We ran HSE on KNpCl6 in R-3 and found that its computed energy gap is 2.65 eV. We ran HSE on SrCu2GeSe4 in Ama2 and found that its computed energy gap is 1.70 eV.